Calculated properties

Within DFT-PBEsol, FePtCu2 (P4mm) is found to have a formation energy from the elements of -0.03 eV atom⁻¹.